r2SCAN+U run on (001) TiVO4 surface (C2/m), outermost layer O, subsurface O and Ti finished: surface energy γ = 0.87 J m-2
HSE06 run on zinc blende ZnSe (F-43m), missing selenium atom adjacent to selenium-site chlorine (remark: the host may rearrange around Cl_Se–v_Se(+1)) finished: spin magnetic moment in the +1 charge state = 0 μ_B